DFT results

Compound, System, Functional, Remark, "In 1s binding energy shift in the initial-state approximation, relative to the In mean in the pristine film [eV]", "In 1s binding energy shift without final-state effects, relative to the same atom in the absence of the defect [eV]"
amorphous InGaZnO4, "In atom (bonded to 6 O; 3.65 Å from the defect) at an O vacancy (charge 0; the missing O was bonded to 2 Ga and 1 Zn; nearest metals Ga at 1.3 Å, Zn at 1.9 Å, Ga at 2.5 Å, Ga at 3.1 Å and Zn at 3.4 Å)", DFT-r2SCAN, not checked against measurements; a learned potential made the glass; with the core hole its sign may differ, -0.27, -0.09